Simulation summary

According to r2SCAN meta-GGA, an O atom (bonded to 1 In, 2 Ga and 1 Zn; 3.29 Å from the defect) at interstitial H (charge +1; as a hydroxyl; nearest metals In at 2.6 Å, Zn at 2.6 Å, Ga at 2.7 Å, In at 2.8 Å and Zn at 2.8 Å) in low-density amorphous structure of InGaZnO₄ at 5.24 grams per cubic centimetre (remark: not checked against measurements; a learned potential made the glass; without the cell's charged background, about 0.2 eV higher per unit of positive charge; with the core hole its sign may differ) has an O 1s XPS binding energy shift (initial-state approximation) referenced to the mean of all O sites in the defect-free film of -0.16 eV and an initial-state O 1s core-level binding energy shift relative to the same atom in the defect-free structure of 0.04 eV.